Computed values

interstitial F in amorphous In-Ga-Zn oxide (In:Ga:Zn = 1:3:2) by HSE (remark: a learned potential made the glass; not checked against measurements; a lower hop is often missed; one hop doesn't show how mobile it is) → std. dev. over sites of the minimum single-hop F migration energy, charge state -1 0.32 eV
O vacancy capturing one H in amorphous In-Ta-O (In:Ta = 5:1) by HSE (remark: a learned potential made the glass; not checked against measurements; in r2SCAN it would probably ionise first at some sites) → σ of the lowest single-hop E_m over sites (H transfer from metal to metal, charge +1) 0.54 eV, σ_sites of the minimum single-hop barrier for H moving from a metal to a hydroxyl, q = +1 0.25 eV
interstitial H in amorphous In-Hf oxide (In:Hf = 5:1) by HSE (remark: a learned potential made the glass; not checked against measurements) → site-to-site standard deviation of the minimum single-hop proton migration barrier to another O, q = +1 0.27 eV
one H substituting for O in amorphous In-Ga-Zn oxide (In:Ga:Zn = 2:1:2) by DD-PBE0 (remark: a learned potential made the glass; not checked against measurements; in r2SCAN it would probably ionise first at some sites) → σ_sites of the minimum single-hop barrier for H moving from a metal to a hydroxyl, q = +1 0.27 eV
interstitial O in non-crystalline In-Ga oxide of metal ratio In:Ga = 2:1 by DD-PBE0 (remark: a learned potential made the glass; not checked against measurements; it may sooner change its charge at some sites; a lower hop is often missed) → standard deviation over sites of the lowest single-hop barrier (charge -2, the spare oxide ion moves on) 0.30 eV
a-In-Sn-Zn-O (In:Sn:Zn = 4:1:1) containing an H_i defect by HSE06 (relaxed in HSE06) (remark: a learned potential made the glass; not checked against measurements) → site-to-site standard deviation of the minimum single-hop proton migration barrier to another O, q = +1 0.22 eV
a-In-Ga-Zn-O (In:Ga:Zn = 1:4:1) containing an O_i defect by DD-PBE0 (remark: a learned potential made the glass; not checked against measurements; it may sooner change its charge at most sites; a lower hop is often missed) → standard deviation over sites of the lowest single-hop barrier (charge 0, the O-O bond passes to another pair of O) 0.27 eV
amorphous gallium zinc oxide (5:1 Ga:Zn) with one O replaced by Cl by DD-PBE0 (remark: a learned potential made the glass; not checked against measurements; a lower hop is often missed; one hop doesn't show how mobile it is) → std. dev. over sites of the minimum single-hop Cl migration energy, charge state +1 0.98 eV